DFT results

| Compound | System | Theory | Remark | Result |
|---|---|---|---|---|
| a-InGaZnO (In:Ga:Zn = 2:1:3) | O atom (bonded to 2 In and 2 Zn; 2.65 Å from the defect) at an O vacancy (charge +2; the missing O was bonded to 2 Ga and 2 Zn; nearest metals Ga at 2.1 Å, Zn at 2.2 Å, Zn at 2.4 Å, Ga at 2.4 Å and Zn at 3.2 Å) | DFT-r2SCAN | such values missed their lab check; a learned potential made the glass | ¹⁷O quadrupole coupling constant (C_Q) 1.25 MHz; electric field gradient asymmetry parameter 0.40 |
| low-density amorphous structure of InGaZnO₄ at 5.53 grams per cubic centimetre | O atom (neighbours Ga at 1.82 Å (which has 4 O), Ga at 1.89 Å (5 O), Zn at 2.01 Å (5 O)), defect-free quenched configuration #6, spectral broadening 1 eV, measured ZnO peak used as the energy calibration standard | LAK with a full core hole on r2SCAN geometries | such values missed their lab check; a learned potential made the glass | oxygen K-edge XAS onset (0.25 Mb cross-section threshold) 532.32 eV; O K-edge XAS centroid (528–548 eV) 538.64 eV; photon energy hν of the single maximum in the O K-edge photoabsorption cross-section 535.2 eV |